Calculated properties

* thermally activated (plasma-free) ALD of CoSi2 on CoSi2(110) exposing both Co and Si, exposures in the order Co(CO)3(NO), SiH4, H2, doses: 10 Pa for 2 s then 100 Pa for 10 s then 100 Pa for 10 s, with 5 s purges: a mean-field microkinetic model on RPBE//rev-vdW-DF2 (worse than guessing on published processes) (remark: this model missed its lab check; the model has no sink for the precursor's carbon, so any that stays limits growth; saturation is unsure, as dense layers rebuild the surface; no growth of CoSi2, with solid SiO2 favoured; that may be false, as this functional puts deposition too far uphill) net Co growth per cycle (400 °C) 0.12 atoms/nm², net Si growth per cycle (400 °C) 0.25 atoms/nm²